Calculated properties

DFT-PBEsol gives Nb2Mo4IrGa (space group Pm) (remark: without LO-TO splitting) a top optical phonon of 296 cm⁻¹.
SevenNet-0 (machine-learned potential) predicts that HfGeO4 (space group C2/m) has an energy of formation of -2.57 eV per atom.
hybrid DFT (HSE06) gives CuAgB2S2Se2 (space group C2) (+1.6% biaxial strain in the (010) plane, other dimensions held) a calculated band gap of 2.68 eV.
DFT-PBEsol gives trigonal BaAg<sub>2</sub>SeTe (space group P3m1, #156) a mean electron mass of 0.09 electron masses.